TiAl$_2$SrO$_6$ (R32), 5 GPa
functional: PW91
hole effective mass m$_h$* harmonically averaged over directions: 1.345 m_0

Zr$_3$SnPb$_2$O$_9$ (P$\bar{3}$m1)
functional: PBEsol
hole effective mass m$_h$* harmonically averaged over directions: 0.477 m_0

Al$_2$NP (P$\bar{6}$m2)
functional: LDA
hole effective mass m$_h$* harmonically averaged over directions: 1.162 m_0

NbBiSr$_2$O$_6$ (Pmm2), fixed Ba$_2$BiNbO$_6$ cell
functional: PBE
remark: doubtful
hole effective mass m$_h$* harmonically averaged over directions: 0.991 m_0

ordered ScIn$_{0.5}$Ga$_{0.5}$O$_3$ (R3), +0.5% biaxial strain parallel to (0001)
functional: r²SCAN+rVV10
remark: doubtful
hole effective mass m$_h$* harmonically averaged over directions: 2.268 m_0

LaLiCs$_2$Cl$_6$ (Fm$\bar{3}$m), fixed Cs$_2$LiYCl$_6$ cell
functional: PBEsol
remark: doubtful
hole effective mass m$_h$* harmonically averaged over directions: 1.614 m_0

ordered In$_{0.25}$Al$_{0.75}$N (P3m1), 6 GPa
functional: PBEsol
hole effective mass m$_h$* harmonically averaged over directions: 0.766 m_0

defect chalcopyrite Ga$_2$HgSe$_4$, -3% biaxial strain parallel to (110)
functional: PBEsol
hole effective mass m$_h$* harmonically averaged over directions: 0.192 m_0
strain energy E$_s$: 11.47 meV/atom
mean in-plane stress σ$_∥$ (positive = tensile): -2.341 GPa

AlLuLa$_2$O$_6$ (R3)
functional: PBE
hole effective mass m$_h$* harmonically averaged over directions: 1.694 m_0

AlInO$_3$ (R3m)
functional: rSCAN
hole effective mass m$_h$* harmonically averaged over directions: 4.409 m_0

ScAl2BN4 (P3m1), on the lattice of GaAl2BN4
functional: LDA
hole effective mass m$_h$* harmonically averaged over directions: 0.842 m_0

zinc-blende InP (F$\bar{4}$3m)
functional: PBE
hole effective mass m$_h$* harmonically averaged over directions: 0.095 m_0
lab value: hole mass 0.6 m_e (300 K)

HfPbBa$_2$O$_6$ (P4/mmm)
functional: r2SCAN
remark: doubtful
hole effective mass m$_h$* harmonically averaged over directions: 1.240 m_0

RuTiTe (F$\bar{4}$3m), +4.5% biaxial strain parallel to (111)
functional: PBEsol
hole effective mass m$_h$* harmonically averaged over directions: 0.706 m_0
strain energy E$_s$: 49.47 meV/atom
mean in-plane stress σ$_∥$ (positive = tensile): 8.843 GPa

CdZnW2O8 (P2)
functional: vdW-DF-cx
remark: doubtful
hole effective mass m$_h$* harmonically averaged over directions: 1.099 m_0

Pb4Sb2S5Te2 (R-3m), -2.4% uniaxial strain along [1-100]
functional: r2SCAN
hole effective mass m$_h$* harmonically averaged over directions: 0.138 m_0